Calculated properties

compound	symmetry	method	theoretical band gap [eV]
MgZrCl6	P-31c, no. 163	HSE06	4.86